Computed values

According to ωB97M-V/C-PCM//B3LYP-D4, the aqueous oxidation of the Si-H bond of SiH2(CH3)-H (a cluster model of hydrogen-rich SiC or SiCO) by HO2⁻ (3 further explicit waters, etchant at 1 mol/L, multistep oxidation) (remark: this method missed its lab check) has a Gibbs energy of the reactant complex relative to the separated reactants (25 °C) of 27.4 kJ/mol, a Gibbs energy of the first transition state relative to the separated reactants (Si-O forms, 25 °C) of 35.2 kJ/mol, a Gibbs energy of the intermediate relative to the separated reactants (adduct, 25 °C) of 25.4 kJ/mol, a Gibbs energy of the second transition state relative to the separated reactants (H-O forms, Si-H breaks, O-O breaks and H transfer, 25 °C) of 81.1 kJ/mol and a Gibbs energy of the product complex relative to the separated reactants (25 °C) of -427.1 kJ/mol.

According to transition-state theory with Eckart tunneling on ωB97M-V//ωB97X-D3(BJ), the formation of V(OH)Cl3I from VOCl3 and HI via gas-phase addition (remark: not checked against measurements; may be far slower at low pressure) has a log10 of the reaction probability per collision (100 °C, high-pressure limit) of -20.2, a log10 of the reaction probability per collision (200 °C, high-pressure limit) of -16.8, a log10 of the reaction probability per collision (300 °C, high-pressure limit) of -14.5 and a log10 of the reaction probability per collision (400 °C, high-pressure limit) of -12.9.

At the r2SCAN level, W on Hf's site next to interstitial H in monoclinic HfO2 [P21/c] (charge 0, C1 symmetry, local vibrational mode: the highest of 3, mainly a stretch of W-H) shows a share of the mode's kinetic energy (on the defect's H) of 0.99.

According to ωB97X-D3(BJ), the post-reaction complex of the gas-phase protolysis Nb(CH3O)5 + HCl → Nb(CH3O)4Cl + CH3OH (spin singlet) has a Nb-O distance (bond that the reaction breaks) of 2.36 Å, a Nb-O Mayer bond order (bond that the reaction breaks) of 0.30, a H-Cl distance (bond that the reaction breaks) of 2.37 Å, a H-Cl Mayer bond order (bond that the reaction breaks) of 0.06, a Nb-Cl distance (bond that the reaction forms) of 2.48 Å and a Nb-Cl Mayer bond order (bond that the reaction forms) of 0.80.

At the PBEsol level, the band of the O-H stretch of OH bonded to Ga (one mode per cell) at the reacting site after the step O-Si(SiCl3)Cl2* + H2O → O-Si(SiCl3)Cl(OH)* + HCl (earlier: Si2Cl6 binds at O-H and loses Cl as HCl; SiCl3 = trichlorosilyl) on amorphous InGaZnO4 with a surface OH density of 6.9 nm⁻² (simulation cell of 1.2 nm²) (remark: one small patch, and a learned potential made the glass; another conformer than in r2SCAN+rVV10; the product may have lower forms) shows a mean length of the stretching bonds of 0.973 Å.

According to r2SCAN, P substituted for Mo at the coincidence interface of tetragonal MoSi2(110) and the Si-terminated 3C-SiC(111) surface (preferred site, area per solute 0.71 nm², surface cell ratio 4:9, relative rotation 0.1°, residual SiC strain -2% / -2.3%) (remark: an idealized interface, with no sites tried inside the SiC) has a shortest P-Si distance from the solute of 2.18 Å, a Bader charge of the P solute of -1.67 e, a Hirshfeld magnetic moment of the P solute of 0.00 μB and a Voronoi volume of the P solute of 15.2 Å³.

At the r2SCAN level, AlN (space group P63mc) doped with 1.3×10²¹ cm⁻³ As (2.78% of the N sublattice) (periodic neutral impurities, r2SCAN lattice of the undoped host, spin-orbit coupling neglected) (remark: not checked against measurements) shows a number of free carriers per dopant in the host's bands of 0.00.

At the r2SCAN level, a F interstitial (F_i) in platinum dialuminide [Fm-3m, cubic] (p(HF) = p(H2) = 1 bar, assuming no compound formation) (remark: not checked against measurements; the lowest interstitial has a host atom off its site, which may take a high barrier to reach; in the undisturbed crystal it would dissolve less, bind to vacancies more strongly and perhaps move faster) shows a log10 of the solubility in F atoms per host atom (100 °C) of -8.3, a log10 of the solubility in F atoms per host atom (400 °C) of -6.1 and a log10 of the solubility in F atoms per host atom (800 °C) of -5.0.

According to a mean-field microkinetic model on optB88-vdW//rev-vdW-DF2 (worse than guessing on published processes), thermal ALD of Ir on Ir(111) from Ir(C2H4)2Cp, then O3, then H2 (doses: 10 Pa for 2 s then 100 Pa for 10 s then 100 Pa for 10 s, with 5 s purges) (remark: this model missed its lab check; the model has no sink for the precursor's carbon, so any that stays limits growth) has a lowest temperature of the ALD window (scanned from 50 to 400 °C) of 175 °C.

At the PBEsol (partly with r²SCAN force constants) + T-matrix and Boltzmann transport level, a Co interstitial (Co_i) in 4H-silicon carbide (4H, q = +1, S = 2/2, phonon–free-carrier scattering neglected, n_d = 1×10²⁰ cm⁻³) (remark: the same calculation in r2SCAN missed its lab check on dopants that give free carriers; the defect's scattering is probably a little low; leaves out scattering by the defect's spin or reorientation) shows a lattice thermal conductivity at 300 K (perpendicular to c) of 187 W/(m K) and a lattice thermal conductivity at 300 K (along c) of 164 W/(m K).

At the G0W0@ωB97X-D3(BJ)//ωB97X-D3(BJ) level, gaseous TaCl2Br2 (name: dibromodichlorotantalum) (remark: not checked against measurements) shows a binding energy of occupied level 1 (counted from the highest, with levels of like energy grouped) of 7.4 eV, a binding energy of occupied level 2 (counted from the highest, with levels of like energy grouped) of 11.0 eV, a binding energy of occupied level 3 (counted from the highest, with levels of like energy grouped) of 11.4 eV, a binding energy of occupied level 4 (counted from the highest, with levels of like energy grouped) of 11.6 eV, a binding energy of occupied level 5 (counted from the highest, with levels of like energy grouped) of 12.1 eV and a binding energy of occupied level 6 (counted from the highest, with levels of like energy grouped) of 12.3 eV.

At the all-electron r²SCAN ΔSCF on r²SCAN+rVV10 geometries level, an O atom (bonded to Cr; one of 2 alike) of gaseous dichlorodioxochromium (CrO2Cl2) (isolated-molecule calculation) shows a core-level O 1s binding-energy shift (relative to O bonded to 2 H in gaseous H2O) of -1.12 eV.

At the r2SCAN level, a Zn atom (bonded to 4 O; 3.99 Å from the defect) at interstitial H (charge -1; as a hydroxyl; nearest metals Zn at 2.5 Å, Zn at 2.5 Å, In at 2.6 Å, In at 2.9 Å and In at 3.1 Å) in amorphous In-Zn oxide (In:Zn = 1:1) (remark: not checked against measurements; a learned potential made the glass; it may ionize in a larger cell; metals trap two of the electrons, and in HSE06 such forms are almost never as stable as charge +1; includes a lasting rearrangement of the glass; without the cell's charged background, about 0.2 eV higher per unit of positive charge; with the core hole its sign may differ) shows an initial-state Zn 1s binding-energy shift (relative to its element's mean in the defect-free film) of 0.10 eV and an initial-state Zn 1s binding-energy shift (relative to the same atom without the defect) of -0.24 eV.

At the rev-vdW-DF2 level, the band of the rock of CH3 bonded to C (mixed with the C-C stretch of CH3 bonded to C; wag of CH2 bonded to C and three Mo; the 3rd highest in wavenumber of 5 such; one mode per cell) at the reacting site after the step ZnEt2 → ZnEt* + Et* on bare Mo(110) (1.1 nm² cell) (remark: not checked against measurements; the product may have lower forms) shows an infrared intensity (per cell, field normal to the surface) of 0.0 km/mol.

At the r²SCAN+rVV10 level, Ruddlesden-Popper Sr4Ti3O10 with 1 K for Sr and 1 Ta for Ti in 2 formula units (lowest arrangement found, stress-free, space group C2) (remark: not checked against measurements) shows a mean bond length of Sr of 2.702 Å, a shortest bond of Sr of 2.504 Å, an effective coordination number of Sr of 10.0, a largest displacement of Sr from its ideal site of 0.20 Å, a mean bond length of K of 2.720 Å and a shortest bond of K of 2.537 Å.

According to rev-vdW-DF2//r²SCAN+rVV10, the reaction O-Sn(iPr)(NMe2)2* + H2O → O-Sn(iPr)(NMe2)(OH)* + HNMe2 (co-reactant's ligand exchange; following O-H* + Sn(iPr)(NMe2)3 → O-Sn(iPr)(NMe2)2* + HNMe2; the grafted Sn is bonded to one O of the surface) on hydroxylated rutile SnO2(110), with 4.7 terminal OH and 4.7 bridging OH per nm² (1.29 nm² cell) (remark: not checked against measurements; other bonds change too; sensitive to the slab's thickness) has a reaction energy (from the separated reactants to the separated products) of -0.28 eV, a reaction energy (from the separated reactants to the adsorbed products, before desorption) of -0.91 eV and a desorption energy of the gaseous product of 0.63 eV.

At the HSE06 ΔSCF on r²SCAN geometries level, a Ga atom (with a share of the trapped electrons; neighbours O at 1.90, 1.92 and 1.94 Å; nearest metal Zn at 2.35 Å; 1.39 Å from the defect) at an O vacancy with one H 4.1 Å away (charge -1; as H on metal; the missing O was bonded to 2 Ga and 1 Zn; the metals nearest to the vacant site are Zn at 1.3 Å, Ga at 1.4 Å, Ga at 2.5 Å, Ga at 3.3 Å and Ga at 3.7 Å) in amorphous Ga-Zn oxide (Ga:Zn = 2:1) (remark: not checked against measurements; a learned potential made the glass; metals trap two of the electrons; includes a lasting rearrangement of the glass; without the cell's charged background, about 0.2 eV higher per unit of positive charge) shows a core-level Ga 2p binding-energy shift (relative to its element's mean in the defect-free film) of -1.11 eV.

According to PBE0-D3(BJ)/SMD//B3LYP-D4 with no outer waters, the aqueous conversion of [Mn(HSO4)(H2O)5]⁺ (octahedral, sextet, ligand bound by 1 sulfuryl O, protonated at sulfuryl O) to [Mn(HSO4)(H2O)4]⁺ (octahedral, sextet, ligand bound by 2 sulfuryl O, protonated at sulfuryl O) (balanced by liquid water; ligand, in any protonation state: sulfate) (remark: not checked against measurements) has a standard Gibbs energy change at 25 °C of 17.3 kJ/mol.

At the binary-encounter-Bethe (BEB) theory on G0W0 levels//ωB97X-D3(BJ) level, gaseous Ir(Me-amd) (name: (N,N'-dimethylacetamidinato)iridium) (remark: not checked against measurements) shows a total electron-impact ionization cross section at 50 eV of 26.5 Å², a total electron-impact ionization cross section at 70 eV of 27.2 Å², a total electron-impact ionization cross section at 100 eV of 26.0 Å², a total electron-impact ionization cross section at 200 eV of 20.3 Å², a total electron-impact ionization cross section at 500 eV of 11.8 Å² and a total electron-impact ionization cross section at 1000 eV of 7.14 Å².

According to rev-vdW-DF2//r²SCAN+rVV10, the ligand transfer F* + SiCl4 → Cl* + SiFCl3, which hands Cl to a top In atom (originally bonded to 6 F) on InF3 (01-12) (cell area 1.17 nm²) (remark: r2SCAN+rVV10 missed its lab check on barriers; a more strongly bound state lies off this path) has an overall barrier (largest rise from any state to a later one, desorption included) of 0.34 eV.

At the PBE0-D3(BJ) on r²SCAN+rVV10 geometries level, the reaction As-Se + HCl → As-Cl + H-Se of one molecule with one As-Se bond in As2Se3 in non-crystalline form (a single typical 2.41 Å bond between the attacked As (bound to 3 Se) and the leaving Se (bound to 2 As, bond angle 93°)) (remark: barely checked against measurements; a learned potential made the glass; probably about 0.2 eV too low, to judge by coupled cluster on molecules; the highest of 2 saddles) shows a transition-state energy (relative to the free gas and the empty glass) of 0.96 eV.

According to PBEsol, a single Sb atom adsorbed on Os(0001) (remark: the same calculation in r2SCAN+rVV10 missed its lab check on barriers) has a hopping diffusion barrier in the easiest direction of 0.207 eV.

At the r²SCAN+rVV10 level, the band of the bend of OH bonded to Si (the 2nd highest in wavenumber of 3 such; 2 modes per cell) at the reacting site after the step Si-O-H* + HfCl4 → Si-O-HfCl3* + HCl (earlier: SiCl4 binds at O-H and loses Cl as HCl, then H2O replaces the grafted group's Cl with OH, releasing HCl (three times)) on hydroxylated α-cristobalite SiO2(101) (single silanols, 4.9 OH/nm²) (simulation cell of 1.6 nm²) (remark: the product may have lower forms) shows a share of the named motion in the band of 68 %.

According to rev-vdW-DF2//r²SCAN+rVV10, the ligand transfer O* + Htfac → O-H* + tfac* (tfac = trifluoroacetylacetonate), which hands tfac to a top Zr atom (originally bonded to 6 O) on pristine monoclinic ZrO2(-111) (cell area 1.33 nm²) (remark: not checked against measurements) has an adsorption energy before reaction (negative if bound) of -1.11 eV, a reaction energy (from the separated reactants to the product) of -1.99 eV and a reaction energy (from the separated reactants to the product, in the surface's lowest form found) of -2.34 eV.